First-principles data

Sr2Ca2Bi2S [I4/mmm] | DFT (PBEsol) (remark: without LO-TO splitting) | maximum zone-center phonon frequency (no LO-TO splitting) 397 cm-1
MgGeN2 (magnesium germanium nitride) [R-3m] | PBEsol+D3 (remark: without LO-TO splitting) | maximum zone-center phonon frequency (no LO-TO splitting) 673 cm-1
YTaGe [P4/nmm] | DFT (PBEsol) (remark: without LO-TO splitting) | maximum zone-center phonon frequency (no LO-TO splitting) 211 cm-1
W3Mo3SnGe [R3] | DFT (PBEsol) (remark: without LO-TO splitting) | maximum zone-center phonon frequency (no LO-TO splitting) 253 cm-1
Ca2Au [Cmce] | DFT (PBEsol) (remark: without LO-TO splitting) | maximum zone-center phonon frequency (no LO-TO splitting) 178 cm-1
SrAlPd2Ga [I-4m2] | PET-OMAD-S (machine-learned potential) (remark: without LO-TO splitting) | maximum zone-center phonon frequency (no LO-TO splitting) 259 cm-1
Ga3InP3Sb [Amm2] | hybrid DFT (HSE06) (remark: without LO-TO splitting) | maximum zone-center phonon frequency (no LO-TO splitting) 353 cm-1
Sc3Cu2Zn [P4/mmm], under uniaxial strain of -0.5% in the [110] direction | DFT (r2SCAN) (remark: without LO-TO splitting) | maximum zone-center phonon frequency (no LO-TO splitting) 238 cm-1
Ag2Ga2STe3 [C2], under 1.5 GPa | PET-MAD-S 1.6 (machine-learned potential) (remark: without LO-TO splitting) | maximum zone-center phonon frequency (no LO-TO splitting) 319 cm-1
AsSeCl [P3m1], (0001)-plane biaxial strain: +3%, cell clamped out of plane | HSE06+D3 (remark: without LO-TO splitting) | maximum zone-center phonon frequency (no LO-TO splitting) 271 cm-1
ZrTiLiIn [P4mm] | DFT (PBEsol) (remark: without LO-TO splitting) | maximum zone-center phonon frequency (no LO-TO splitting) 444 cm-1
RbSnH [Ama2] | DFT (PBEsol) (remark: without LO-TO splitting) | maximum zone-center phonon frequency (no LO-TO splitting) 1504 cm-1
ZnHgTe2 [P3m1], +1.5% biaxial strain in the (11-20) plane | SevenNet-l3i5 (machine-learned potential) (remark: without LO-TO splitting) | maximum zone-center phonon frequency (no LO-TO splitting) 158 cm-1
BeAl2SiAs4 [I-42m] | DFT (PBEsol) (remark: without LO-TO splitting) | maximum zone-center phonon frequency (no LO-TO splitting) 505 cm-1
Zr2Zn3Si [Pmm2] | DFT (r2SCAN) (remark: without LO-TO splitting) | maximum zone-center phonon frequency (no LO-TO splitting) 353 cm-1
SrMg2Bi2 [P-3m1] | PET-OMAD-S (machine-learned potential) (remark: without LO-TO splitting) | maximum zone-center phonon frequency (no LO-TO splitting) 222 cm-1
Co2NiGe2 [R3m], at 12 GPa | DFT (r2SCAN) (remark: without LO-TO splitting) | maximum zone-center phonon frequency (no LO-TO splitting) 302 cm-1
V2Os3 [I4/mmm] | PET-OMat-S (machine-learned potential) (remark: without LO-TO splitting) | maximum zone-center phonon frequency (no LO-TO splitting) 297 cm-1
CdB2PbO6 [R-3], +2.4% (10-10) biaxial strain | DFT (r2SCAN) (remark: without LO-TO splitting) | maximum zone-center phonon frequency (no LO-TO splitting) 1214 cm-1
Ti2Pt2Ni2InAl [P-4m2], +1% uniaxial strain along [001] | DFT (r2SCAN) (remark: without LO-TO splitting) | maximum zone-center phonon frequency (no LO-TO splitting) 329 cm-1
In5SnSb3Te [P1], uniaxial [010] strain of -3.6%, laterally clamped | PET-OMat-S (machine-learned potential) (remark: without LO-TO splitting) | maximum zone-center phonon frequency (no LO-TO splitting) 183 cm-1
KRhO2 [Fd-3m] | DFT (PBEsol) (remark: without LO-TO splitting) | maximum zone-center phonon frequency (no LO-TO splitting) 558 cm-1
Pb2MgSnTe4 [P4mm], on the lattice of Pb2CdSnTe4 | DFT (PBEsol) (remark: without LO-TO splitting) | maximum zone-center phonon frequency (no LO-TO splitting) 191 cm-1
NbPt3 [Pm-3m], (001)-plane biaxial strain: +1%, cell clamped out of plane | DFT (PBEsol) (remark: without LO-TO splitting) | maximum zone-center phonon frequency (no LO-TO splitting) 159 cm-1